When an H atom (neighbours Zn at 1.73 Å (which has 3 O), Ga at 1.78 Å (4 O); nearest O at 2.46 and 2.49 Å) at interstitial H (charge -1; as H on metal; nearest metals Zn at 1.7 Å, Ga at 1.8 Å, Ga at 3.0 Å, Zn at 3.3 Å and Ga at 3.3 Å) in non-crystalline InGaZnO4 formed by cooling at 3 kelvin per picosecond is calculated with LAK on r²SCAN geometries (remark: such values missed their lab check, which had only other elements; a learned potential made the glass; usually not the lowest form at this charge; includes a lasting rearrangement of the glass), the C_Q(²H) is 0.064 MHz and the quadrupolar asymmetry parameter ηQ is 0.22.